{"formula": "gaseous CH2SiH3", "case": "name: silylmethyl radical", "xc": "ωB97X-D3(BJ)", "d(Si–C) [Å]": 1.844, "internuclear distance of the C–H bond [Å]": 1.086, "shortest silicon–hydrogen bond length [Å]": 1.484, "longest Si–H bond distance [Å]": 1.489}
{"formula": "gaseous SiPh(OMe)", "case": "name: methoxo(phenyl)silicon", "xc": "ωB97X-D3(BJ)", "center–ligand internuclear distance R(Si–C) [Å]": 1.879, "d(Si–O) [Å]": 1.655, "C-Si-O bond angle [deg]": 99}
{"formula": "gaseous SiMe3(NEtMe)", "xc": "PBE0-D3(BJ)", "R(Si-C), central atom-ligand [Å]": 1.878, "R(Si-N), central atom-ligand [Å]": 1.733, "intrinsic atomic orbital (IAO) charge of the central Si atom [e]": 1.28, "net Bader charge on the Si center [e]": 2.93}
{"formula": "the fourth transition state in the aqueous cleavage of the Si-C bond of SiF3-CH3 (a cluster model of a low-k organosilicate) by acid hydrolysis with H3O⁺", "case": "3 further explicit waters, etchant at 1 mol/L, associative path; at this point: Si-O forms, Si-C breaks and 3 H transfers", "xc": "B3LYP-D4/C-PCM", "r(Si–C_leaving) [Å]": 2.021, "magnitude of the imaginary frequency ν‡ [cm⁻¹]": 1158, "interatomic distance r(Si-O) for the developing bond [Å]": 3.126, "angle between the forming bond and the leaving-group bond [deg]": 56}
{"formula": "intermediate in the aqueous cleavage of the Si-C bond of SiF3-CH(SiH3)2 (a cluster model of SiC or SiCO) by HF", "case": "3 further explicit waters, etchant at 1 mol/L, associative path; at this point: adduct", "xc": "B3LYP-D4/C-PCM", "r(Si–C_leaving) [Å]": 1.864}
{"formula": "gaseous Si(nPr)Cl", "case": "name: chloro(propyl)silicon", "xc": "ωB97X-D3(BJ)", "center–ligand internuclear distance R(Si–C) [Å]": 1.891, "d(Si–Cl) [Å]": 2.091, "C-Si-Cl bond angle [deg]": 100}
{"formula": "saddle point for the gas-phase Co(CH2CHCH2)(CO)3 + SiH2Cl2 → CoCl(CO)3 + SiH2ClCH2CHCH2 ligand-exchange reaction", "case": "triplet pathway", "xc": "ωB97X-D3(BJ)", "Si···C separation in the nascent bond [Å]": 2.40, "Mayer's bond order for the nascent silicon-carbon bond": 0.44}
{"formula": "the first transition state in the aqueous cleavage of the Si-C bond of Si(CH2SiH3)2F-CH2SiH3 (a cluster model of SiC or SiCO) by F⁻", "case": "3 further explicit waters, etchant at 1 mol/L, associative path; at this point: Si-F forms", "xc": "B3LYP-D4/C-PCM", "r(Si–C_leaving) [Å]": 1.874, "magnitude of the imaginary frequency ν‡ [cm⁻¹]": 86, "interatomic distance r(Si-F) for the developing bond [Å]": 2.330, "angle between the forming bond and the leaving-group bond [deg]": 83}
{"formula": "second transition state in the aqueous cleavage of the Si-C bond of Si(OSiH3)3-CH3 (a cluster model of a low-k organosilicate) by HF with H3O⁺", "case": "3 further explicit waters, etchant at 1 mol/L, its parts already together, associative path; at this point: Si-C breaks and H transfer", "xc": "B3LYP-D4/C-PCM", "r(Si–C_leaving) [Å]": 2.035, "magnitude of the imaginary frequency ν‡ [cm⁻¹]": 1256}
{"formula": "3rd TS of Si-C scission in SiCN wet etching (etchant HF, water solvent, cluster model Si(NH2)3-CH2SiH3)", "case": "3 further explicit waters, etchant at 1 mol/L, associative path; at this point: Si-C breaks and H transfer", "xc": "B3LYP-D4/C-PCM", "r(Si–C_leaving) [Å]": 2.846, "magnitude of the imaginary frequency ν‡ [cm⁻¹]": 288}
{"formula": "the intermediate in the aqueous cleavage of the Si-C bond of Si(OH)F2-CH3 (a cluster model of a low-k organosilicate) by water", "case": "3 further explicit waters, in pure water, associative path; at this point: adduct", "xc": "B3LYP-D4/C-PCM", "r(Si–C_leaving) [Å]": 1.857}
{"formula": "gaseous SiMe3Cl", "xc": "PBE0-D3(BJ)", "R(Si-C), central atom-ligand [Å]": 1.862, "R(Si-Cl), central atom-ligand [Å]": 2.082, "intrinsic atomic orbital (IAO) charge of the central Si atom [e]": 1.21, "net Bader charge on the Si center [e]": 2.86}
{"formula": "the second transition state in the aqueous oxidation of the Si-C bond of Si(OH)3-CH3 (a cluster model of a low-k organosilicate) by H2O2", "case": "3 further explicit waters, etchant at 1 mol/L, multistep oxidation; at this point: C-O forms, Si-C breaks and O-O breaks", "xc": "B3LYP-D4/C-PCM", "r(Si–C_leaving) [Å]": 1.990, "magnitude of the imaginary frequency ν‡ [cm⁻¹]": 551}
{"formula": "the gas-phase ligand exchange SiH3N(CH3)2 + Al(C2H5)3 → SiH3CH2CH3 + Al(N(CH3)2)(C2H5)2", "xc": "ωB97X-D3(BJ)", "interatomic distance R(Si-C) of the newly created bond in the first product [Å]": 1.87, "Mayer's bond order for the new silicon-carbon bond in the first-listed product": 1.06, "Si Hirshfeld charge (first product) [e]": 0.30, "r(Al–N) for the bond formed in the second product [Å]": 1.78, "MBO of the newly formed Al–N bond in product 2": 1.15, "Hirshfeld (stockholder) charge on the second product's Al atom [e]": 0.55}
{"formula": "gaseous SiMe2(OH)⁺", "case": "singlet, cation of: hydroxodimethylsilicon", "xc": "ωB97X-D3(BJ)", "center–ligand internuclear distance R(Si–C) [Å]": 1.821, "d(Si–O) [Å]": 1.585, "θ(C–Si–C) [deg]": 125, "minimum bond angle θ(C–Si–O) [deg]": 115, "widest C–Si–O angle [deg]": 120}
{"formula": "first transition state in the aqueous oxidation of the Si-C bond of Si(OSiH3)3-CH3 (a cluster model of a low-k organosilicate) by H2O2 with F⁻", "case": "3 further explicit waters, etchant at 1 mol/L, its parts already together, multistep oxidation; at this point: Si-O forms and H transfer", "xc": "B3LYP-D4/C-PCM", "r(Si–C_leaving) [Å]": 1.853, "magnitude of the imaginary frequency ν‡ [cm⁻¹]": 105, "interatomic distance r(Si-O) for the developing bond [Å]": 2.269, "angle between the forming bond and the leaving-group bond [deg]": 81}
{"formula": "second transition state in the aqueous cleavage of the Si-C bond of SiF3-CH2SiH3 (a cluster model of SiC or SiCO) by water", "case": "3 further explicit waters, in pure water, associative path; at this point: H transfer", "xc": "B3LYP-D4/C-PCM", "r(Si–C_leaving) [Å]": 1.864, "magnitude of the imaginary frequency ν‡ [cm⁻¹]": 236}
{"formula": "gas-phase ligand exchange between SiHCl3 and Zn(C2H5)2 to form SiCl3CH2CH3 and ZnH(C2H5)", "xc": "ωB97X-D3(BJ)", "interatomic distance R(Si-C) of the newly created bond in the first product [Å]": 1.84, "Mayer's bond order for the new silicon-carbon bond in the first-listed product": 1.13, "Si Hirshfeld charge (first product) [e]": 0.36, "r(Zn–H) for the bond formed in the second product [Å]": 1.54, "MBO of the newly formed Zn–H bond in product 2": 0.94, "Hirshfeld (stockholder) charge on the second product's Zn atom [e]": 0.41}
{"formula": "transition state of the gas-phase reaction Ru(C2H5)Cp(CO)2 + Si(OH)(OSiH3)3 → RuCp(OH)(CO)2 + Si(OSiH3)3(CH2CH3)", "case": "singlet path; second reactant: a molecular model of a lone silanol; surface modeled: silica", "xc": "ωB97X-D3(BJ)", "Si···C separation in the nascent bond [Å]": 1.93, "Mayer's bond order for the nascent silicon-carbon bond": 1.00}
{"formula": "transition state of the gas-phase ligand exchange Pt(CH3)3Cp + SiH2Cl2 → Pt(CH3)2CpCl + SiH2ClCH3", "case": "reaction path with 2S+1 = 1", "xc": "ωB97X-D3(BJ)", "Si···C separation in the nascent bond [Å]": 1.89, "Mayer's bond order for the nascent silicon-carbon bond": 1.01}
{"formula": "transition state of the gas-phase silylation Pt(CH3)2(cod) + Si2H6 → Pt(SiH3)(CH3)(cod) + SiH3CH3", "case": "singlet path, step 1 of 2; cod: 1,5-cyclooctadiene", "xc": "ωB97X-D3(BJ)", "Si-C internuclear distance for the bond formed in going from reactants to products [Å]": 2.98, "Si-C Mayer bond order (bond formed by the reaction)": 0.05}
{"formula": "gaseous SiMe(NMe2)3⁺", "case": "doublet, cation of: tris(dimethylamino)(methyl)silane", "xc": "ωB97X-D3(BJ)", "center–ligand internuclear distance R(Si–C) [Å]": 1.843, "shortest centre–ligand Si–N bond distance [Å]": 1.685, "center-to-ligand d_max(Si–N) [Å]": 1.759, "minimum bond angle θ(C–Si–N) [deg]": 112, "widest C–Si–N angle [deg]": 118, "minimum N-Si-N angle [deg]": 95}
{"formula": "gaseous SiMeCl3", "case": "name: trichloro(methyl)silane", "xc": "ωB97X-D3(BJ)", "d(Si–C) [Å]": 1.840, "center–ligand internuclear distance R(Si–Cl) [Å]": 2.035, "C-Si-Cl bond angle [deg]": 111, "θ(Cl–Si–Cl) [deg]": 108}
{"formula": "third transition state in the aqueous cleavage of the Si-C bond of Si(OH)F2-CH3 (a cluster model of a low-k organosilicate) by HF2⁻", "case": "3 further explicit waters, etchant at 1 mol/L, associative path; at this point: 3 H transfers", "xc": "B3LYP-D4/C-PCM", "r(Si–C_leaving) [Å]": 1.917, "magnitude of the imaginary frequency ν‡ [cm⁻¹]": 512}